Within r2SCAN, WTe7S8O32 (space group P1, No. 1) is found to have a magnetic moment of 0.00 μB per atom.
Within r2SCAN, TiNb5C6 (space group C2/m) is found to have a density of 7.30 g/cm³, an energy above competing phases of -1 meV/atom, a cohesive energy of 7.59 eV/atom and a states at Fermi level of 0.35 per eV per atom.
Mg2Ag3 (space group I4/mmm, No. 139) was studied in r2SCAN, where its shear modulus equals 23 GPa and its Young's modulus equals 62 GPa.
Within r2SCAN+rVV10, PtSe4 (space group P21/c, No. 14) is found to have a volume of 22.8 Å³ per atom.